DFT results

Within HISS, CaGe2Ru2 [I4/mmm] (remark: without LO-TO splitting) is found to have a maximum zone-center phonon frequency (no LO-TO splitting) of 305 cm⁻¹.
Within HISS, YFe2SiP [I4mm] is found to have a DOS within ~0.2 eV of EF of 0.272 states/eV per atom, a polycrystalline shear modulus in the Voigt-Reuss-Hill approximation of 132.9 GPa, a VRH Young's modulus of 315.0 GPa, a C11 of 396.0 GPa, a C12 of 83.43 GPa and a C13 of 83.77 GPa.
AgBaGaZn2 [Imm2] (at 2 GPa) was studied in MACE-MPA-0 (machine-learned potential), where its atomic volume equals 22.3 Å^3/atom.
Within r2SCAN, NiAs-type NbS [P6_3/mmc] (+2% uniaxial strain along [1-100], other dimensions held) is found to have a lowest optical-branch frequency at the BZ center (negative for an imaginary mode) of 138.1 cm⁻¹.
Within LDA, Ca5Mg [P4/mmm] (remark: doubtful: it relaxed to a cell whose proportions differ from the given one's by over 8%) is found to have a DOS within ~0.4 eV of EF of 1.079 states/eV per atom.
Within r2SCAN, CFeMgNi2 [P4/mmm] (remark: doubtful) is found to have an atomic volume of 11.2 Å^3/atom.
BeCu2GeSe4 [I-42m] was studied in HSE06, where its atomic volume equals 20.5 Å^3/atom.
S2SeSr6Te3 [C2] was studied in optB88-vdW, where its atomic volume equals 33.0 Å^3/atom.
LaBiO2Se [P21/m] was studied in r2SCAN, where its a-axis length equals 6.845 Å, its length of lattice vector b equals 4.105 Å, its c equals 7.879 Å, its ρ equals 7.183 g/cm3, its mean NN distance equals 2.472 Å and its conventional unit cell angle β equals 106.6 degrees.
Mo3N5Ta2 [P-6m2] was studied in PET-OMat-S (machine-learned potential), where its formation energy per atom equals -0.70 eV/atom.
Cl3CsSn [I4/mcm] was studied in PBEsol (remark: without LO-TO splitting), where its maximum zone-center phonon frequency (no LO-TO splitting) equals 237 cm⁻¹.
MgNSc3 [Pm-3m] was studied in r2SCAN, where its atomic volume equals 18.5 Å^3/atom.